With r2SCAN+rVV10, we obtain for C8H12N6NiO6 (P21/c) a net magnetic moment of 0.00 μB per atom.
With r2SCAN, we obtain for PdRhLa2 (P21/m) an elastic constant (C44) of 19.3 GPa, an elastic constant (C55) of 18.0 GPa, an elastic constant (C66) of 30.7 GPa, an elastic constant (C15) of 0.2 GPa, an elastic constant (C25) of -0.3 GPa and an elastic constant (C35) of -7.3 GPa.
With r2SCAN, we obtain for Ca2Rh3CuSn4 (P-4m2) a quadrupole coupling size (Cu) of 13.0 MHz and a highest NQR line (Cu) of 6.51 MHz.
Calculations on KBr2F (P4/mmm) with r2SCAN+rVV10 yield a hole mass (in the ab plane) of 1.2 m_e and a hole mass (along c) of 3.2 m_e.
With r2SCAN, we obtain for Ga5Co3Zr2 (Ibam) a plasma frequency of 1.92 eV, a rms Fermi velocity of 2.71 ×10⁵ m/s, a resistivity times mean free path of 39.1 ×10⁻¹⁶ Ω m², a lowest plasma frequency of 1.77 eV, a highest plasma frequency of 2.11 eV and a resistivity times mean free path along best axis of 31.0 ×10⁻¹⁶ Ω m².
Calculations on La3SI7 (P3m1) with r2SCAN+rVV10 yield a formation energy of -1.79 eV per atom.
Calculations on the 237Np Mössbauer spectrum of Na3Np3ZrS8 (R-3m) with r2SCAN yield an isomer shift against NpAl2 (Np) of 21 mm/s.
With HSE06, we obtain for C10H11ClO3 (Cc) a theoretical least direct gap of 5.09 eV and a theoretical band gap with spin-orbit coupling of 5.05 eV.
Calculations on Co2Sc5Te (I4/mcm) with r2SCAN yield a site moments (Co) of 0.77 μB.
Calculations on CaNi3ZnAl (P2/m) with r2SCAN yield a bulk modulus of 113 GPa.
Calculations on Pd3Ca4Ge (Pmm2) with r2SCAN yield a volume of 24.1 Å³ per atom.
Calculations on barium metatantalate (P4/mmm) with r2SCAN yield a nearest neighbours (Ta–O) of 1.90 Å and a nearest neighbours (Ba–O) of 2.79 Å.
Calculations on BeTlKF6 (P21/m) with r2SCAN yield a field gradient Vzz (K) of 0.66 ×10²¹ V/m², a field gradient's asymmetry (K) of 0.88, a quadrupole coupling size (K) of 0.964 MHz, a highest NQR line (K) of 0.540 MHz, a field gradient Vzz (Tl) of 9.32 ×10²¹ V/m² and a field gradient's asymmetry (Tl) of 0.77.
Calculations on Rh2HfSc (P4/mmm) with r2SCAN yield an interband ε2 (3 eV) of 7.9 and an interband ε2 (5 eV) of 13.
With r2SCAN+U, we obtain for Li2MnO2F (P-1) a formation energy of -2.49 eV per atom.
With r2SCAN+rVV10, we obtain for AlCdSbPo (R3m) an energy above hull of 43 meV/atom, a cohesive energy of 2.81 eV/atom, a density of 5.92 g/cm³ and a formation energy with spin-orbit coupling of -0.179 eV/atom.
With r2SCAN, we obtain for Ga9Ni2Sc3 (Immm) a mean Bader charge (Sc) of 1.51 e, a mean Bader charge (Ni) of -0.59 e and a mean Bader charge (Ga) of -0.37 e.
Calculations on Zn2Ir2La (P4/mmm) with r2SCAN yield a states at the Fermi level of 0.46 per eV per atom.
With r2SCAN shifted to the HSE06 gap, we obtain for Na4Sn4C6O12F6 (P-1) a refractive index at 589 nm (at 36° from c) of 1.67, a refractive index at 589 nm (at 48° from b) of 1.76 and a refractive index at 589 nm (at 42° from b) of 2.04.
Calculations on LaZrPd4Al2 (P-6m2) with r2SCAN yield an interband ε2 (3 eV) of 13 and an interband ε2 (5 eV) of 9.3.
Calculations on AuIr2Sc3 (P4/mmm) with r2SCAN yield a formation energy of -1.03 eV per atom.
With r2SCAN, we obtain for TaHf4ScGe4 (P4/m) a states at the Fermi level of 0.58 per eV per atom.
Calculations on ULiNa2Cl6 (R3) with r2SCAN+U yield a site moments (U) of 2.71 μB.
With r2SCAN, we obtain for In2Au10Ba (Fmmm) a unscreened plasma energy of free electrons of 4.48 eV, a least unscreened plasma energy over polarisations of 3.80 eV, a plasmonic quality −ε1/ε2 at 633 nm of 0.85, a sunlight absorbed by an opaque piece of 29 %, a daylight through a 10 nm film of 28 % and a width of hyperbolic range of 0.00 eV.